Simulation summary

[r²SCAN] DyZn12 (space group #139): Dy 5d orbital occupancy per atom = 3.3, occupied Dy 5d band centre relative to EF = -2.24 eV, Zn 3d orbital occupancy per atom = 10, occupied Zn 3d band centre relative to EF = -7.84 eV
[r²SCAN] Na3Eu(CO3)3 (space group #40): Eu 5d orbital occupancy per atom = 1.1, band center ε_5d − E_VBM of occupied Eu states = -4.13 eV, Eu 4f orbital occupancy per atom = 6.2, band center ε_4f − E_VBM of occupied Eu states = -0.96 eV, C 2p orbital occupancy per atom = 1.4, band center ε_2p − E_VBM of occupied C states = -6.05 eV
[r²SCAN] SrBePaN3 (space group #11): Pa 6d orbital occupancy per atom = 2.0, band center ε_6d − E_VBM of occupied Pa states = -2.70 eV, Pa 5f orbital occupancy per atom = 1.6, band center ε_5f − E_VBM of occupied Pa states = -1.36 eV, N 2p orbital occupancy per atom = 4.1, band center ε_2p − E_VBM of occupied N states = -1.90 eV
[r²SCAN] RbBa2BiO5 (space group #71): Bi 6p orbital occupancy per atom = 1.1, band center ε_6p − E_VBM of occupied Bi states = -3.30 eV, O 2p orbital occupancy per atom = 5.2, band center ε_2p − E_VBM of occupied O states = -1.24 eV